Calculated properties

Compound & Symmetry & System & Functional & Remark & Result \\
\hline
hydroxylated (101) face of α-cristobalite SiO2 with 4.9 OH nm⁻² present as single silanols & - & band of the antisymmetric Si-O stretch of O bonded to two Si (one mode per cell) at the reacting site after the step Si-O-H* + HfCl4 → Si-O-HfCl3* + HCl (earlier: SiCl4 binds at O-H and loses Cl as HCl, then H2O replaces the grafted group's Cl with OH, releasing HCl (three times)), 1.6 nm² supercell & PBEsol & the product may have lower forms & average length of the stretching bonds 1.614 Å \\
bare Al(111) & - & ordered monolayer of the alkyne C20H38 (R-C≡CH → RCC* + ½ H2, R = octadecyl), 4.84 molecules per nm², 1 per cell & optB88-vdW on rev-vdW-DF2 geometries & this kind of calculation missed its lab check; such changes were mostly too negative; noisy by about 0.05 eV; a thicker slab binds a little more weakly & WF shift vs. uncoated substrate -1.39 eV \\
amorphous In-Zn oxide (In:Zn = 1:5) & - & Zn atom (bonded to 4 O at 1.92 to 2.00 Å) (the 2nd highest in coupling of 3 such), defect-free, quenched sample 6 & r²SCAN & such values missed their lab check; a learned potential made the glass & zinc-67 quadrupolar coupling C_Q -12.7 MHz; EFG asymmetry parameter η 0.77 \\
HI adsorbed on Ru(0001) precovered with 1.3 dmbd per nm² & - & 1.59 nm² cell, dmbd: 2,3-dimethylbutadiene & rev-vdW-DF2 & - & d_min(I–Ru), adsorbate I to surface Ru 2.72 Å; internal I-H bond length of the adsorbate 1.77 Å \\
self-trapped holes (a peroxide at charge +2) in amorphous In-Ga-Zn oxide (In:Ga:Zn = 2:1:2) & - & on atoms within a few Å of an O site at the valence band maximum, originally bonded to Zn at 1.91 Å, Zn at 1.95 Å, In at 2.04 Å and Zn at 2.22 Å & DD-PBE0 & a learned potential made the glass; not checked against measurements, and a related check on crystals missed; a single hole may be bound too weakly; one site in one model & effective electron correlation energy (U) -0.66 eV \\
bare β-Si3N4 (10-10) surface & - & Cl atom (in Cl2Zr; bonded to Zr) of reacted ZrCl4 (split into Cl2Zr (on N and Si) and 2 × Cl (on Si)), areal coverage of 0.76 per square nanometer & PBEsol ΔSCF on r2SCAN+rVV10 geometries & not checked against measurements; other products may be lower & Cl 2p3/2 core-level shift (CLS) from the line of Cl bound to Zr in gas-phase ZrCl4 -1.02 eV \\
amorphous Al2O3 with 7.2 F per nm² & - & ligand transfer F* + NbCl5 → Cl* + NbFCl4, which hands Cl to a top Al atom (originally bonded to 2 O and 2 F), 1.11 nm² cell & transition-state theory on rev-vdW-DF2//r2SCAN+rVV10 & r2SCAN+rVV10 missed its lab check on barriers; a higher saddle may lie on the way; one patch of a glass that a learned potential made; the products lie above the transition state; the surface is metastable, as it has a lower form & log10(rate/s⁻¹) per free site, from the gas at 1 Torr and 250 °C 3.9; log10(rate/s⁻¹) per free site, from the gas at 1 Torr and 350 °C 3.3; log10 of the rate coefficient in s⁻¹ for crossing the activation barrier from the adsorbed state, 150 °C 5.3; log10 of the rate coefficient in s⁻¹ for crossing the activation barrier from the adsorbed state, 250 °C 6.7; log10 of the rate coefficient in s⁻¹ for crossing the activation barrier from the adsorbed state, 350 °C 7.7 \\
cristobalite-like GeSe2 & #122 & Ti in an interstitial position (Ti_i) & r2SCAN+rVV10 & a lower state may be missing; the spin is unsure & m_loc(Ti), q = +3, PAW-sphere projection 0.90 μ_B; m_loc(Ti), q = +2, PAW-sphere projection 1.43 μ_B; m_loc(Ti), q = 0, PAW-sphere projection 1.39 μ_B; m_loc(Ti), q = -1, PAW-sphere projection 0.85 μ_B; m_loc(Ti), q = -3, PAW-sphere projection 0.71 μ_B \\
Ni2Si & #62 & diffusion of interstitial Ir, cell setting with b < a < c & optB86b-vdW on r2SCAN geometries & not checked against measurements; the whole cell distorts, so it may depend on the cell's size & migration energy along [010] 1.70 eV; migration barrier in all three dimensions 1.79 eV; formation energy of the highest transition state for Ir migration, referenced to bulk Ir 4.59 eV \\
BF3 adsorbed on amorphous HfO2 with 6.7 F per nm² & - & undissociated, 0.84 molecules/nm² & r2SCAN+rVV10 & one small patch, and a learned potential made the glass; the surface is metastable, as it has a lower form & sum of the net atomic Bader charges over the adsorbate -0.01 e; adsorbate-induced shift of the vacuum level 0.42 eV \\
Cl on O's site in a stack of amorphous HfO2 between TiN(001) electrodes & - & 8.5 Å from the electrode's outer plane at interface 1, in the amorphous HfO2, at a site bonded to 3 Hf, 8.6×10¹³ per cm² & HSE06 & one site in one model & stable charge state for EF at the electrode Fermi level 1 e; Bader charge transfer from defect to electrode, in electrons gained by the electrode 0.48; nearest-neighbor distance of the Cl atom, to Hf 2.560 Å; Bader charge of the Cl atom -0.72 e \\
Al3N4Y & #8 & substitutional Sr impurity at the Y site (Sr_Y), ordered phase of the alloy & DD-RSH-CAM & a further charge may be stable; this method missed its lab check & maximum stable charge state 3 e; lower limit of the stable charge states -1 e \\
aqueous reduction reaction [WOF5(OH)]²⁻ + e⁻ ⟶ [WOF5(OH)]³⁻ & - & - & r2SCAN-D4/SMD//B3LYP-D4 with 12 explicit outer waters & the method's mean absolute error on like measurements is 0.30 V & standard electrode potential relative to the standard hydrogen electrode (SHE) -1.42 V \\
an extra Mo atom in amorphous Al3O3N & - & charge 0, mean over cells' lowest sites & HSE06 on r2SCAN geometries & not checked against measurements; a learned potential made the glass & solution energy with a gas-phase Mo atom as reference -1.04 eV \\
cubic O3Y2 & #206 & complex of H in an interstitial position and an O monovacancy (H_i–V_O), charge -1, C1 symmetry, local vibrational mode: the 2nd highest of 3 & r²SCAN & - & mode kinetic energy fraction on the defect H 0.97; angle of the mode eigenvector to a ⟨110⟩ axis at the defect's hydrogen atom 4 ° \\
wurtzite GaN & #186 & complex of a substitutional P impurity at the N site and a substitutional Mn impurity at the Ga site (P_N–Mn_Ga), charge 0, spin 2, about C3v symmetry, nucleus: N with 3 Ga at 1.92 to 1.94 Å and 1 Mn at 1.99 Å, 1.99 Å from the atom with the most spin, mean of 3 alike & DD-PBE0 on HSE06 geometries & - & a_iso(¹⁴N) 0.59 MHz; dipolar hyperfine coupling T of ¹⁴N (A∥ = A_iso + 2T) -0.38 MHz; ¹⁴N nuclear quadrupole coupling constant -1.15 MHz; net spin within the atom's Voronoi cell 0.054 electrons \\
wurtzite AlN & - & complex of a substitutional Sc impurity at the Al site and a substitutional S impurity at the N site (Sc_Al–S_N), charge +1, atom: Al with 3 N at 1.85 to 1.86 Å and 1 S at 2.20 Å, 2.2 Å from the defect & HSE06 ΔSCF on r2SCAN geometries & such values missed their lab check, which had only other elements & Al 2p binding energy shift with respect to the pristine bulk 0.65 eV \\
an extra Ni atom in amorphous Zn2SiO4 & - & charge +1, mean over cells' lowest sites & r²SCAN & a learned potential made the glass & atoms-in-molecules (AIM) charge on Ni 0.79 e; total spin magnetic moment 1 μ_B \\
3C-CSi & - & complex of H in an interstitial position and a C monovacancy (H_i–V_C), 3C polytype, charge +1, Cs but nearly C2v symmetry, local vibrational mode: the 2nd highest of 2, a bend or wag of H across its bonds to Si and Si & HSE06 at r2SCAN's lattice & may lie within the host's longitudinal optical band & ω_harm (90-site cell, 1 k-point) 1008 cm⁻¹ \\
MoSF4 sublimation as Mo2F8S2 vapor (2 formula units per gas molecule) & - & chain structure, space group Pca21, 24 formula units per primitive cell & r2SCAN+rVV10//rev-vdW-DF2 & the same calculation in rev-vdW-DF2 missed its lab check on differences between like compounds; the volume may be wrong, to judge by measurements & electronic energy change on sublimation (no vibrational terms) 105.0 kJ mol⁻¹; subl. enthalpy (298 K, ΔE_static − 2RT approximation) 100.1 kJ mol⁻¹ \\
amorphous In-Zn oxide (In:Zn = 1:1) & - & Zn atom (bonded to 4 O; 3.39 Å from the defect) at an O vacancy (charge +2; the missing O was bonded to 4 In; nearest metals In at 2.6 Å, In at 2.7 Å, In at 2.7 Å, In at 2.8 Å and Zn at 3.4 Å) & HSE06 on r2SCAN geometries & such values missed their lab check; a learned potential made the glass; includes a lasting rearrangement of the glass & zinc-67 quadrupolar coupling C_Q 18.9 MHz \\
amorphous In-Ga-Zn oxide (In:Ga:Zn = 1:3:6) & - & Zn atom (bonded to 3 O; to 4 O without the defect; 2.99 Å from the defect) at an O vacancy holding two H (charge +2; as one H on metal and a hydroxyl; the missing O was bonded to 3 In and 1 Zn; nearest metals In at 2.2 Å, In at 2.4 Å, Zn at 2.5 Å, In at 3.1 Å and In at 3.2 Å) & HSE06 on r2SCAN geometries & such values missed their lab check; a learned potential made the glass & zinc-67 quadrupolar coupling C_Q 53.2 MHz \\
loss of F⁻ from HfF4(AsH3) on gas-phase electron attachment to leave neutral HfF3(AsH3) & - & - & CCSD(T)//ωB97X-D3(BJ) & not checked against measurements & reaction threshold energy from thermochemistry at 0 K 3.70 eV \\
diamond cubic Si & - & complex of a substitutional Pt dopant and a substitutional B dopant (Pt_Si–B_Si), spin state with total moment 0 μB for defect charge +1 and 1 μB for defect charge 0 & HISS & such barriers missed their lab check, and real ones can be far lower & Marcus-theory energy barrier to electron capture, initial charge +1 2.37 eV; classical activation energy for hole capture at charge 0, from the CC diagram 0.28 eV; Marcus barrier for valence-band hole capture by the 0 charge state 0.17 eV \\